Compound	Space group	Functional	Largest local spin magnetic moment μ_spin [μB]
Cs2KMoF6	Fm-3m, no. 225	revTPSS	2.588